First-principles data

According to HSEsol, CoIn₆ (No. 123) has a D(E) averaged from about 0.4 eV below to about 0.4 eV above E_F of 0.501 states/eV per atom.
According to PBEsol, a neutral sulfur-on-tin antisite in S₄SnTi (No. 17) (24-site supercell) has an average outward displacement of the defect's nearest neighbors of 0.448 Å and a largest displacement of a host atom of 1.101 Å.
According to PBEsol, the (101) face of MnPRb (No. 129) (14.5 Å thick) has a surface formation energy of 0.63 J/m².
According to PBEsol, a (101) slab of Al₅Co₃Ni₂ (approximately 11 Å thick, {510} in cubic notation, with silicon replacing the outermost aluminum) has a work function of 4.39 eV.